Simulation summary

Crystal; System; Method; Remark; Average adatom–adatom binding energy per atom of the cluster, isolated-adatom reference (positive = attractive) [eV]; Energy per atom relative to the bulk metal [eV]; per-atom atomization energy of the supported cluster, to free atoms and the bare surface [eV]; Dissociation energy into adsorbed 3-atom and 2-atom clusters [eV]
Zn_5 cluster on the clean Ti-terminated TiN(111) surface; most stable configuration found, no reaction with the surface; RPBE; "the same calculation in r2SCAN+rVV10 missed its lab check; a larger cell may hold a lower, longer shape; the slab's magnetism may be an artefact"; 0.11; -0.58; 1.32; 0.25